Computed values

HSE gives an N dangling bond (backed by two Ga and one Al) with Se in place of the N near the interface of Al2O3 on Al0.25Ga0.75N(0001) (1.3 Å deep in Al0.25Ga0.75N, interface 2, N-face (000-1) Al0.25Ga0.75N/Al2O3) (remark: one site in one model; one charge is only metastable; this method missed its lab check) a +1/0 trap level above the Al0.25Ga0.75N valence band edge of -0.06 eV.